DFT results

compound	system	method	remark	vL along c at constant D [km/s]
wz-Ga0.75Sc0.25N with a cation-site Lu concentration of 4.17%	stress-free, one quasi-random Ga34Sc12Lu2N48 cell	PBEsol	not checked against measurements	6.80
Li and In co-doped wurtzite ZnO (25% and 25% of cation sites, respectively)	stress-free, one quasi-random Zn24Li12In12O48 cell	r2SCAN	not checked against measurements	4.94
wz-AlN with a cation-site In concentration of 8.33%	(0001) film at +3% biaxial strain, one quasi-random Al44In4N48 cell	PBEsol	not checked against measurements	9.33
Be and Si co-doped wurtzite GaN (12.5% and 12.5% of cation sites, respectively)	stress-free, one quasi-random Ga36Be6Si6N48 cell	PBEsol	not checked against measurements	8.31
wurtzite-phase Al0.67Sc0.33N in which phosphorus occupies 4.17% of the anion positions	stress-free, one quasi-random Al32Sc16P2N46 cell	r2SCAN	-	9.01
wz-GaN with a cation-site Sb concentration of 33.3%	stress-free, one quasi-random Ga32Sb16N48 cell	r2SCAN+rVV10	not checked against measurements	4.91
wz-AlN with a cation-site In concentration of 33.3%	stress-free, one quasi-random Al32In16N48 cell	PBEsol	-	8.24
wz-GaN with a cation-site Sc concentration of 50%	(0001) film at -3% biaxial strain, one quasi-random Ga24Sc24N48 cell	r2SCAN+rVV10	not checked against measurements	7.23
wz-GaN with a cation-site Sc concentration of 25%	(0001) film at -2% biaxial strain, one quasi-random Ga36Sc12N48 cell	r2SCAN+rVV10	not checked against measurements	7.70
wurtzite Al0.67Sc0.33N with Ga on 25% of the cation sites	stress-free, one quasi-random Al20Sc16Ga12N48 cell	r2SCAN	-	8.06
wurtzite Al0.75Sc0.25N alloyed with Si at 8.33% of the metal sites and C at 8.33% of the non-metal sites	stress-free, one quasi-random Al32Sc12Si4C4N44 cell	r2SCAN	-	9.37
wurtzite ZnO:Ti with 4.17% cation-site substitution and 4.17% of cation sites vacant for charge compensation	stress-free, one quasi-random Zn44Ti2O48 cell	r2SCAN+rVV10	not checked against measurements	6.06